* orthorhombic CLaNi2P [Cmcm], in the unit cell of LaNi2PN: PBEsol lowest optical phonon at the zone centre (negative if imaginary) 114.6 cm⁻¹